Calculated properties

According to r²SCAN, LaCuSi3 [I4mm, no. 107] has an ε_2^inter(0.5 eV) of 43, an ε_2^inter(0.75 eV) of 42, an ε_2^inter(1 eV) of 38, an ε_2^inter(1.25 eV) of 36, an ε_2^inter(1.5 eV) of 31 and an ε_2^inter(2 eV) of 30. At the r²SCAN level, Y5Pd2Bi [I4/mcm, no. 140] shows an ε_2^inter(0.5 eV) of 75, an ε_2^inter(0.75 eV) of 47, an ε_2^inter(1 eV) of 34, an ε_2^inter(1.25 eV) of 27, an ε_2^inter(1.5 eV) of 20 and an ε_2^inter(2 eV) of 12. According to r²SCAN, AgAu3 [Cmmm, no. 65] has an ε_2^inter(3 eV) of 7.4 and an ε_2^inter(5 eV) of 4.4. According to r²SCAN, Ti2AlB2 [P4/mbm] has an ε_2^inter(3 eV) of 18 and an ε_2^inter(5 eV) of 7.2. At the r²SCAN level, LaYRhGa [Amm2, no. 38] shows an ε_2^inter(3 eV) of 12 and an ε_2^inter(5 eV) of 6.3. At the r²SCAN level, Pt3InO6 [Cmmm, no. 65] shows an ε_2^inter(0.5 eV) of 1.6, an ε_2^inter(0.75 eV) of 0.45, an ε_2^inter(1 eV) of 0.88, an ε_2^inter(1.25 eV) of 1.0, an ε_2^inter(1.5 eV) of 1.9 and an ε_2^inter(2 eV) of 5.2. According to r²SCAN, Ba2PdPt4As3 [P-4m2, no. 115] has an ε_2^inter(0.5 eV) of 42, an ε_2^inter(0.75 eV) of 25, an ε_2^inter(1 eV) of 19, an ε_2^inter(1.25 eV) of 15, an ε_2^inter(1.5 eV) of 19 and an ε_2^inter(2 eV) of 11. At the r²SCAN level, Ca2Ir2Ge [C2/c, no. 15] shows an ε_2^inter(3 eV) of 12 and an ε_2^inter(5 eV) of 6.6. At the r²SCAN level, ScMgIr4Ga2 [P4/mmm, no. 123] shows an ε_2^inter(3 eV) of 10 and an ε_2^inter(5 eV) of 11. According to r²SCAN, Ni2MnGa [I4/mmm, no. 139] has an ε_2^inter(3 eV) of 9.6 and an ε_2^inter(5 eV) of 7.5. According to r²SCAN, La2Ga3Si [P-6m2, no. 187] has an ε_2^inter(0.5 eV) of 3.8, an ε_2^inter(0.75 eV) of 5.6, an ε_2^inter(1 eV) of 17, an ε_2^inter(1.25 eV) of 24, an ε_2^inter(1.5 eV) of 29 and an ε_2^inter(2 eV) of 19. At the r2SCAN+rVV10 level, Ba2AlS4 [P2_1/m, no. 11] shows an ε_2^inter(0.5 eV) of 0.03, an ε_2^inter(0.75 eV) of 0.90, an ε_2^inter(1 eV) of 0.97, an ε_2^inter(1.25 eV) of 0.75, an ε_2^inter(1.5 eV) of 0.57 and an ε_2^inter(2 eV) of 0.25. At the r2SCAN+rVV10 level, LaGaBi2 [P6/mmm, no. 191] shows an ε_2^inter(0.5 eV) of 74, an ε_2^inter(0.75 eV) of 44, an ε_2^inter(1 eV) of 33, an ε_2^inter(1.25 eV) of 26, an ε_2^inter(1.5 eV) of 22 and an ε_2^inter(2 eV) of 17. At the r²SCAN level, TiTaMn4 [F-43m, no. 216] shows an ε_2^inter(3 eV) of 21 and an ε_2^inter(5 eV) of 10. At the r2SCAN+rVV10 level, RaAs3 [C2/m] shows an ε_2^inter(3 eV) of 11 and an ε_2^inter(5 eV) of 9.5. At the r²SCAN level, CaAg [Pnma] shows an ε_2^inter(0.5 eV) of 66, an ε_2^inter(0.75 eV) of 48, an ε_2^inter(1 eV) of 31, an ε_2^inter(1.25 eV) of 20, an ε_2^inter(1.5 eV) of 13 and an ε_2^inter(2 eV) of 9.8. According to r²SCAN, TiV2C2 [R-3m, no. 166] has an ε_2^inter(0.5 eV) of 56, an ε_2^inter(0.75 eV) of 49, an ε_2^inter(1 eV) of 38, an ε_2^inter(1.25 eV) of 33, an ε_2^inter(1.5 eV) of 32 and an ε_2^inter(2 eV) of 21. At the r2SCAN+rVV10 level, BaCaRhGa [R3m, no. 160] shows an ε_2^inter(0.5 eV) of 95, an ε_2^inter(0.75 eV) of 45, an ε_2^inter(1 eV) of 21, an ε_2^inter(1.25 eV) of 14, an ε_2^inter(1.5 eV) of 16 and an ε_2^inter(2 eV) of 9.4. At the r²SCAN level, V2PtC [R-3m, no. 166] shows an ε_2^inter(3 eV) of 18 and an ε_2^inter(5 eV) of 12. At the r²SCAN level, Y2Au3Al [Fmmm, no. 69] shows an ε_2^inter(0.5 eV) of 60, an ε_2^inter(0.75 eV) of 56, an ε_2^inter(1 eV) of 34, an ε_2^inter(1.25 eV) of 21, an ε_2^inter(1.5 eV) of 14 and an ε_2^inter(2 eV) of 11. According to r²SCAN, Pu5Si3 [I4/mcm, no. 140] has an ε_2^inter(0.5 eV) of 29, an ε_2^inter(0.75 eV) of 30, an ε_2^inter(1 eV) of 28, an ε_2^inter(1.25 eV) of 28, an ε_2^inter(1.5 eV) of 25 and an ε_2^inter(2 eV) of 20. According to r²SCAN, Er2AlSi2 [Immm, no. 71] has an ε_2^inter(0.5 eV) of 23, an ε_2^inter(0.75 eV) of 17, an ε_2^inter(1 eV) of 16, an ε_2^inter(1.25 eV) of 17, an ε_2^inter(1.5 eV) of 22 and an ε_2^inter(2 eV) of 19. At the r²SCAN level, Sr2PdPt4Si3 [P-4m2, no. 115] shows an ε_2^inter(3 eV) of 7.4 and an ε_2^inter(5 eV) of 5.7. According to r²SCAN, YRh3B2 [P6/mmm, no. 191] has an ε_2^inter(3 eV) of 13 and an ε_2^inter(5 eV) of 8.0. According to r²SCAN, AgGaAl2 [P4/mmm, no. 123] has an ε_2^inter(0.5 eV) of 105, an ε_2^inter(0.75 eV) of 41, an ε_2^inter(1 eV) of 50, an ε_2^inter(1.25 eV) of 69, an ε_2^inter(1.5 eV) of 44 and an ε_2^inter(2 eV) of 24. At the r²SCAN level, TaNi3S4 [P-43m, no. 215] shows an ε_2^inter(3 eV) of 7.1 and an ε_2^inter(5 eV) of 3.7. At the r2SCAN+rVV10 level, Ca3BiTe4 [I4/mmm, no. 139] shows an ε_2^inter(0.5 eV) of 0.25, an ε_2^inter(0.75 eV) of 0.20, an ε_2^inter(1 eV) of 0.14, an ε_2^inter(1.25 eV) of 0.12, an ε_2^inter(1.5 eV) of 0.09 and an ε_2^inter(2 eV) of 0.07. According to r2SCAN+rVV10, Pt3Te8 [R-3, no. 148] has an ε_2^inter(3 eV) of 15 and an ε_2^inter(5 eV) of 5.4. According to r²SCAN, Ru3Rh [P6_3/mmc, no. 194] has an ε_2^inter(0.5 eV) of 93, an ε_2^inter(0.75 eV) of 54, an ε_2^inter(1 eV) of 46, an ε_2^inter(1.25 eV) of 55, an ε_2^inter(1.5 eV) of 50 and an ε_2^inter(2 eV) of 55. At the r²SCAN level, La3Rh7Ir2 [R-3m] shows an ε_2^inter(3 eV) of 17 and an ε_2^inter(5 eV) of 9.5. At the r²SCAN level, Ti3MoCo2 [P4/mmm, no. 123] shows an ε_2^inter(3 eV) of 24 and an ε_2^inter(5 eV) of 11. At the r²SCAN level, MgRhPdCu [F-43m, no. 216] shows an ε_2^inter(3 eV) of 10 and an ε_2^inter(5 eV) of 4.9.